Calculated properties

## α-cristobalite SiO2(101) surface with 4.9 single silanol groups per nm², C atom (in CHCl3MoO2; bonded to H and 2 O) of the adsorbed product of the step O-MoCl4* + HCOOH → O-MoCl3(O2CH)* + HCl (earlier: MoCl5 binds at O-H and loses Cl as HCl), coverage 0.61 per nm²
HSE06 ΔSCF on r²SCAN+rVV10 geometries results
remark: not checked against measurements; the product may have lower forms; less sure, as electrons probably drifted into a level that the hole pulls down
C 1s CLS (ref. C bonded to H and 2 O in HCOOH gas): -0.60 eV